Simulation summary

[LAK on r2SCAN geometries] amorphous indium-gallium oxide (1:5 In:Ga), Ga atom (bonded to 4 O at 1.80 to 1.93 Å), sample 4, generated by quenching, no defect introduced (remark: such values missed their lab check; a learned potential made the glass): ⁷¹Ga quadrupole coupling C_Q (eQV_zz/h) = 33.6 MHz
[r²SCAN] amorphous gallium-zinc oxide (5:1 Ga:Zn), Ga atom (bonded to 4 O; 2.74 Å from the defect) at interstitial H (charge -1; as H on metal; nearest metals Ga at 1.5 Å, Zn at 2.2 Å, Ga at 2.7 Å, Ga at 3.0 Å and Ga at 3.3 Å) (remark: such values missed their lab check; a learned potential made the glass; usually not the lowest form at this charge; includes a lasting rearrangement of the glass): ⁷¹Ga quadrupole coupling C_Q (eQV_zz/h) = 6.1 MHz, electric-field-gradient (EFG) asymmetry η = 0.59